DFT results

According to HSE06, CsRbIn2As2O (Cm, no. 8) (remark: doubtful: it includes the strain energy of another functional's geometry) has an energy of mixing from Cs2In2As2O and Rb2In2As2O in the C2/m structure of 1.991 meV/atom.